Simulation summary

Formula; Symmetry; Method; Remark; Mixing energy relative to CsIO3 and KIO3 in the Pmn21 structure [meV/atom]
KCsI2O6; Pm; r2SCAN; doubtful: the cell and its end members may not have kept one structure; 7.087